HSE06-D3(BJ)//r2SCAN+rVV10 run on amorphous HfO2 with 6.7×10¹⁴ OH/cm², reaction O-H* + MoOF4 → O-MoF4(OH)*, cell footprint 1.19 nm² (remark: r2SCAN+rVV10 missed its lab check on barriers; a higher saddle may lie on the way; includes a rearrangement of the surface; one patch of a glass that a learned potential made; other bonds change too; the adsorbed molecule has a nearly broken bond; the saddle may be that of another motion) finished: activation barrier (from the adsorbed state) = 1.38 eV
DFT (r2SCAN) run on 4H-SiC, complex formed by boron on the silicon site and fluorine on the carbon site (B_Si–F_C), 4H polytype, charge +2, Cs symmetry, atom: the defect's B, with 3 C as neighbours finished: on-site force constant (stiffest axis, with all other atoms held) = 23.5 eV/Å², on-site force constant (middle axis, with all other atoms held) = 22.7 eV/Å², on-site force constant (softest axis, with all other atoms held) = 16.5 eV/Å²
DD-RSH-CAM run on normal spinel MgAl2O4, molybdenum on the magnesium site (Mo_Mg) finished: distance from the Mo atom to its nearest neighbour, O (charge -2) = 1.99 Å, displacement of the Mo atom from the lattice site (charge -2) = 0.49 Å
r2SCAN+rVV10//rev-vdW-DF2 run on reaction AlH(dmap)* → Al(dmap)* + H* on Al/Ni-terminated NiAl(110), dmap: 1-dimethylamino-2-propoxide (remark: the same calculation in rev-vdW-DF2 missed its lab check) finished: activation barrier from the adsorbed reactant = 0.10 eV